Calculated properties

Compound & Space group & System & Method & Remark & Result \\
\hline
SiH₃SiHSiH₃ adsorbed on the Si-terminated (110) face of Mo₃Si after preadsorption of 3.0 CO species per nm² & - & 1.35 nm² cell & rev-vdW-DF2 & an adsorbate has partly split & sum of net atomic Bader charges over the adsorbate -0.31 e; adsorption-induced work function shift Δφ -0.39 eV; top harmonic vibrational frequency of the adsorbed species 2176 cm-1 \\
O diffusion along the metastable form of the coincidence interface of Mo(110) with two sheets of graphene & - & matched at 16:22 surface cells, rotated by 6.2°, graphene strained by -0.1% and -2.6% & r2SCAN+rVV10 & the same calculation in r2SCAN missed its lab check; an idealized interface; some host atoms leave their sites in the lowest form; the clean interface may be only metastable & energy difference between interstitial O and the most stable state of O there 0.00 eV \\
a-In–Ga–Zn–O with cation ratio In:Ga:Zn = 2:1:2 & - & Zn atom (bonded to 5 O; to 4 O without the defect; 2.65 Å from the defect) at interstitial H (charge -1; as a hydroxyl; nearest metals Zn at 2.6 Å, Zn at 2.7 Å, In at 2.7 Å, Ga at 3.0 Å and Zn at 3.2 Å) & HSE06 on r2SCAN geometries & such values missed their lab check; a learned potential made the glass; it may ionize in a larger cell; metals trap two of the electrons, and in HSE06 such forms are almost never as stable as charge +1; includes a lasting rearrangement of the glass & C_Q (e²qQ/h) of ⁶⁷Zn -20.7 MHz \\
the reaction HCOOH* → CHOH* + O* on Ir(111) precovered with 1.9 hfac per nm² & - & 1.61 nm² cell, hfac: hexafluoroacetylacetonate & optB88-vdW//rev-vdW-DF2 & not checked against measurements & energy of reaction with all species adsorbed separately 0.30 eV \\
amorphous In-Zn oxide (In:Zn = 2:1) & - & In atom (bonded to 5 O; to 6 O without the defect; 2.40 Å from the defect) at an O vacancy (charge +2; the missing O was bonded to 3 In and 1 Zn; nearest metals Zn at 2.0 Å, In at 2.4 Å, In at 2.5 Å, In at 2.6 Å and In at 3.3 Å) & LAK on r2SCAN geometries & such values missed their lab check, which had only other elements; a learned potential made the glass & C_Q(¹¹⁵In) 180 MHz \\
gallium-doped wurtzite Zn₀.₆₇Mg₀.₃₃O (4.17% of the cation sites) with 2.08% compensating cation vacancies & - & stress-free, one quasi-random Zn29Mg16Ga2O48 cell, single domain & r2SCAN+rVV10 & not checked against measurements & elastic tensor component C11 199 GPa; elastic tensor component C12 117 GPa; elastic tensor component C13 102 GPa; elastic tensor component C33 179 GPa; elastic tensor component C44 42 GPa \\
MgO & - & palladium at the magnesium position (Pd_Mg), net spin 0 μB at charge +2 and 1 μB at charge +1 & HSE06 & the carrier changes its orbital on the way; such barriers missed their lab check, and real ones can be far lower & Marcus electron-capture barrier, q = +2 1.87 eV; ΔE_b for hole capture, q = +1 (classical, from potential energy curves along the configuration coordinate) 0.02 eV; Marcus barrier height for hole trapping at the defect with charge +1 0.01 eV \\
hydroxylated anatase TiO2(001), with 4.7 terminal OH per nm² & - & surface Ti atom (bonded to 5 O, and to O of the adsorbate; 1.6 Å below the adsorbate-free surface's top heavy atom) beside intact adsorbed EtOH, coverage 0.78 per nm² & r2SCAN ΔSCF on r2SCAN+rVV10 geometries & the real surface's full reconstruction is left out; its calibration, in a metal, may not carry over; less sure for a transition metal in a compound & Ti 2p3/2 binding energy (referenced to the vacuum level of the adsorbate-free surface, calibrated to one measured line) 463.55 eV \\
gaseous SnMe3(OMe) & - & name: methoxotrimethyltin & binary-encounter-Bethe (BEB) theory on G0W0 levels//ωB97X-D3(BJ) & not checked against measurements & σ_ion (total, electron impact, 10 eV) 0.0481 Å²; σ_ion (total, electron impact, 12 eV) 0.772 Å²; σ_ion (total, electron impact, 15 eV) 2.47 Å²; σ_ion (total, electron impact, 20 eV) 6.89 Å²; σ_ion (total, electron impact, 30 eV) 13.0 Å²; σ_ion (total, electron impact, 50 eV) 17.8 Å² \\
a-In-Ga-O (cation ratio In:Ga = 2:1) & - & O atom (bonded to 4 In; 2.92 Å from the defect) at an O vacancy holding two H (charge +2; as one H on metal and a hydroxyl; the missing O was bonded to 2 In and 2 Ga; nearest metals Ga at 1.8 Å, Ga at 1.9 Å, In at 2.7 Å, In at 3.2 Å and Ga at 3.5 Å) & HSE06 on r2SCAN geometries & such values missed their lab check; a learned potential made the glass; includes a lasting rearrangement of the glass & electric quadrupole coupling constant C_Q of the O-17 nucleus 4.62 MHz \\
NiAl₃ & #62 & cementite-type structure, axes c < a < b, in shear on (010) along [100], other stresses relaxed & r2SCAN & - & shear force per unit deformed area at 1.4% shear strain 0.96 GPa; shear force per unit deformed area at 3.5% shear strain 2.37 GPa; shear force per unit deformed area at 7% shear strain 4.82 GPa; shear force per unit deformed area at 10.5% shear strain 7.40 GPa; shear force per unit deformed area at 14% shear strain 9.58 GPa; shear force per unit deformed area at 17.5% shear strain 11.1 GPa \\
subsurface interstitial F under the Cu(111) surface & - & the most weakly bound atom of an adsorbed layer of 5.9 F atoms/nm² (3 per cell), with the others left on the surface, most stable site up to 2.15 Å deep & r2SCAN+rVV10 on rescaled rev-vdW-DF2 geometries & the same calculation in rev-vdW-DF2 missed its lab check on pure metals; a host atom moved far off its site; metastable, as a structure with another adatom moved lies lower & energy relative to the F adatom 2.45 eV \\
a-Ga-Zn-O (cation ratio Ga:Zn = 1:2) & - & O atom (bonded to 2 Ga and 2 Zn; 2.52 Å from the defect) at an O vacancy with one H 3.9 Å away (charge -1; as H on metal; the missing O was bonded to 1 Ga and 3 Zn; the metals nearest to the vacant site are Zn at 1.5 Å, Zn at 1.6 Å, Zn at 1.8 Å, Zn at 2.0 Å and Zn at 3.3 Å) & LAK on r2SCAN geometries & such values missed their lab check; a learned potential made the glass; metals trap two of the electrons, and in HSE06 such forms are almost never as stable as charge +1 & electric quadrupole coupling constant C_Q of the O-17 nucleus -2.69 MHz \\
reaction 21/4 ZrSi2(s) + ZrCpCl3(g) → 11/2 ZrSi(s) + 5 SiC(s) + 3/4 ZrCl4(g) + 5/2 H2(g) & - & - & r2SCAN+rVV10//rev-vdW-DF2 & this method missed its lab check, putting depositions too far uphill & ΔE_elec of reaction -2.78 eV; ΔG_rxn (200 °C, each gas at 1 bar) -4.14 eV; ΔG_rxn (300 °C, each gas at 1 bar) -4.31 eV; ΔG_rxn (400 °C, each gas at 1 bar) -4.47 eV \\
amorphous In-Ga-Zn oxide (In:Ga:Zn = 3:2:1) & - & O atom (neighbours Ga at 1.86 Å (which has 4 O), In at 2.14 Å (5 O), In at 2.17 Å (5 O); 2.06 Å from the defect) at an O vacancy (charge +2; the missing O was bonded to 3 In; nearest metals In at 2.0 Å, In at 2.3 Å, In at 2.4 Å, Ga at 3.1 Å and Ga at 3.4 Å) & HSE06 on r2SCAN geometries & such values missed their lab check; a learned potential made the glass; the sign means little, as η is near 1 & electric quadrupole coupling constant C_Q of the O-17 nucleus -3.95 MHz; asymmetry η_Q of the quadrupole coupling tensor 0.98 \\
single Ni adatom at an A step (with a square microfacet) of Re(0001) & - & - & transition-state theory on r2SCAN+rVV10 & this method missed its lab check on barriers & interlayer mass-transport rate per path, hopping mechanism, downward, at 25 °C 41 s⁻¹; interlayer mass-transport rate per path, hopping mechanism, downward, at 100 °C 6600 s⁻¹; interlayer mass-transport rate per path, hopping mechanism, downward, at 250 °C 2.1e+06 s⁻¹; interlayer mass-transport rate per path, hopping mechanism, downward, at 400 °C 5.3e+07 s⁻¹ \\
near-interfacial C-site Si in the Al₂O₃/4H-SiC(0001) system & - & 3.2 Å into the 4H-SiC from interface 2, the C face, (000-1), of 4H-SiC against Al2O3, at a site bonded to 4 Si & HSE06 & one site in one model & net magnetic moment (spin only) in charge state -2 0.00 μB; minimum bond length at the Si atom (Si–C bond), charge state -2 1.898 angstrom; Q(Si) from IAO analysis, charge state -2 0.09 e \\
Ru & #225 & in shear on (110) along [1-10], other stresses relaxed & RPBE & past the first instability in r2SCAN & shear force per unit deformed area at 14% shear strain 17.5 GPa; shear force per unit deformed area at 17.5% shear strain 21.3 GPa; shear force per unit deformed area at 21% shear strain 24.2 GPa; shear force per unit deformed area at 24.5% shear strain 25.8 GPa; shear force per unit deformed area at 26.3% shear strain 26.0 GPa; shear force per unit deformed area at 28% shear strain 25.8 GPa \\
interstitial O near the interface of SiO2 on Si(001) (model 2) & - & 5.7 Å into the amorphous SiO2 from interface 2, bonded to 1 O + 1 Si at charge 0, bonded to 2 Si at charge -2 & HSE06 & one site in one model & net magnetic moment (spin only) in charge state -2 0.00 μB; minimum bond length at the O atom (O–Si bond), charge state -2 1.597 angstrom; Q(O) from IAO analysis, charge state -2 -0.94 e \\
a-In–Ga–Zn–O with cation ratio In:Ga:Zn = 3:1:2 & - & O atom (bonded to 4 In; 3.50 Å from the defect) at an O vacancy holding two H (charge +2; as one H on metal and a hydroxyl; the missing O was bonded to 1 In and 2 Zn; nearest metals Zn at 1.9 Å, Zn at 2.0 Å, In at 2.1 Å, In at 3.3 Å and Ga at 3.4 Å) & r2SCAN & not checked against measurements; a learned potential made the glass; without the cell's charged background, about 0.2 eV higher per unit of positive charge; with the core hole its sign may differ & initial-state oxygen 1s core-electron binding energy minus its mean value in the film without defects -0.35 eV; O 1s binding energy shift in the initial-state approximation, relative to the same atom without the defect -0.05 eV \\
HfO2 & Pca21 & Sc on Hf's site next to interstitial H, charge -1, spin 1/2, about C1 symmetry, nucleus: Sc with 7 O at 2.11 to 2.31 Å and 1 H at 2.39 Å, part of the defect, 2.39 Å from the atom with the most spin & HSE06 & this charge is never the stable one; the electron may be partly the host's own & net unpaired spin inside the atomic Voronoi polyhedron 0.003 electrons; d-orbital spin population in the atom's PAW sphere 0.003 electrons \\
HfZrO₄ & #65 & platinum at the hafnium position (Pt_Hf), in the growth that favours it most, with chemical potentials relative to the elements of 0 eV for Pt and -9.21 eV for Hf & r2SCAN with HSE06 band edges & the host itself is unstable; the chemical potentials are unsure; not checked against measurements & formation energy E_f of the defect with charge -4 for a Fermi level at the top of the valence band 14.86 eV; formation energy (E_F = E_g/2) 0.68 eV \\
one adsorbed Nb atom on an Fe(100) substrate & - & - & RPBE & functionals disagree on its spin & shortest adatom–Fe bond length at the global-minimum site 2.45 angstrom; adsorption height at the most stable site, measured from the clean surface's topmost atom 1.43 angstrom; Bader charge q in the most favorable site 0.35 e; adatom local spin magnetic moment, magnitude, by Hirshfeld analysis at the energetically most favourable site 1.49 μB \\
freestanding Hf₀.₅Zr₀.₅O₂ membrane with (-111) faces and 6 cation layers, derived from the monoclinic P21/c polymorph & - & Hf and Zr in alternate planes, bare, doped with 1 Be for Hf and 1 O vacancy per 44 Å² cell, dopants in the second cation layer & r2SCAN on r2SCAN+rVV10 geometries & the same calculation in r2SCAN+rVV10 missed its lab check; includes a move of the O vacancy to the surface & Be dopant segregation energy referenced to the mid-film position, negative for favorable segregation -0.538 eV per Be \\
(101) surface of α-cristobalite SiO₂ with a single-silanol density of 4.9 nm⁻² & - & Ta atom (in C8H24N4O3Ta; bonded to 4 N and O, and to O of the surface) of the adsorbed product of the step O-Ta(NMe2)4* + O3 → O-Ta(NMe2)3(NMeCH2-OOOH)* (earlier: Ta(NMe2)5 binds at O-H and loses NMe2 as HNMe2), coverage 0.61 per nm² & r2SCAN ΔSCF on r2SCAN+rVV10 geometries & its lab check passed, but had no case like this; its calibration, in a metal, may not carry over; the product may have lower forms; less sure for a transition metal in a compound & Ta 4f7/2 binding energy (referenced to the vacuum level of the adsorbate-free surface, calibrated to one measured line) 30.61 eV \\
Zr adatom on free-standing O-doped 1H-TaS₂ monolayer (one upper-face S replaced by O) & - & at the transition state for passing through & rev-vdW-DF2 & - & nearest-neighbour Zr–Ta distance 2.91 angstrom; E_def of the sheet 6.57 eV \\
Ti(CH3NCH2)(N(CH3)2)Cl2 adsorbed on Si-terminated C49-TiSi2(021) (axes a < c < b) & - & - & rev-vdW-DF2 & - & shortest adsorbate-to-substrate Cl–Ti bond distance 2.61 angstrom; Ti–C bond length in the adsorbate 2.59 angstrom; longest intra-adsorbate Ti-N bond length 2.10 angstrom; longest intra-adsorbate C-N bond length 1.48 angstrom; longest intra-adsorbate Ti-Cl bond length 2.40 angstrom \\
aqueous cleavage of the Si-H bond of SiH(NH2)2-H (a cluster model of hydrogen-rich nitride or polysilazane) by F⁻ & - & 3 further explicit waters, etchant at 1 mol/L, associative path & LC-ωPBE-D3(BJ)/SMD//B3LYP-D4 & this method missed its lab check & Gibbs free energy of intermediate 3 (bond cleaved, new group on the central atom) relative to the separated reactants at 25 °C 37.1 kJ mol⁻¹; G_TS4 − ΣG(isolated reactants) at 25 °C (cleavage of the Si–N bond and transfer of H) 45.2 kJ mol⁻¹; ΔG(separated reactants → product complex) at 25 °C -39.3 kJ mol⁻¹ \\
substitutional nitrogen (N_O) near the interface in an amorphous Al₂O₃-on-InGaZnO₄ stack, both layers amorphous & - & 2.7 Å into the amorphous InGaZnO4 from interface 2, at a site bonded to 1 Ga + 2 In + 1 Zn & HSE06 & one site in one model; this method missed its lab check & isotropic N-14 hyperfine coupling constant of the atom with the largest spin density, charge state +2 44.2 MHz \\
amorphous Ga2O3 & - & O atom (bonded to 3 Ga; 2.55 Å from the defect) at an O vacancy (charge +2; the missing O was bonded to 4 Ga; nearest metals Ga at 2.1 Å, Ga at 2.1 Å, Ga at 2.3 Å, Ga at 2.4 Å and Ga at 3.1 Å) & HSE06 on r2SCAN geometries & such values missed their lab check; a learned potential made the glass & electric quadrupole coupling constant C_Q of the O-17 nucleus 5.48 MHz \\
free-standing wurtzite (P6_3mc) ZnO(10-10) slab with 6 cation layers & - & 2×1 cell, bare, doped with 2 N for O and 1 O vacancy per 34 Å² cell, dopants in the second cation layer & PBEsol on r2SCAN+rVV10 geometries & the same calculation in r2SCAN+rVV10 missed its lab check; unsure, as the film's gap is nearly or fully closed in r2SCAN+rVV10 with the dopants in the middle & dopant segregation energy with respect to the film centre (negative if favourable) -0.217 eV per N \\
monoclinic ZrO₂ & #14 & platinum at the zirconium position (Pt_Zr), charge -3, spin 1/2, about C1 symmetry, nucleus: O with 2 Zr at 1.97 to 2.06 Å and 1 Pt at 2.21 Å, 2.21 Å from the atom with the most spin & HSE06 & this charge is never the stable one & atomic p spin population ρ_p (PAW sphere) 0.052 electrons \\